{"compound": "bcc elemental iron", "space_group": "No. 229", "measured": "bulk modulus 168 GPa (293 K)", "method": "DFT (r2SCAN)", "incompressibility [GPa]": 178}
{"compound": "TiNbRu2", "space_group": "No. 225", "method": "DFT (r2SCAN)", "incompressibility [GPa]": 242}